Simulation summary

With hybrid DFT (HSE06), we obtain for a selenium substitutional on oxygen in monoclinic HfO2 (at the O site with 3 Hf neighbors (average distance 2.08 Å), spin moment 1 μB in the +1 charge state and 0 μB in the 0 charge state) (remark: it has rearranged away from the named sites; one charge is never the lowest (negative U); the host also self-traps holes; such energies were too low in their lab check) a vertical emission energy if radiative (hole capture at charge 0) of 0.97 eV and a vertical photoionization energy (hole release from charge +1) of 3.23 eV.